DFT results

Si5C2Ge3 (R3m), at 8 GPa by HSE12s => volume per atom 15 Å³ per atom
Zn2Cd2STe2Se (#6) by BEEF-vdW => volume per atom 29 Å³ per atom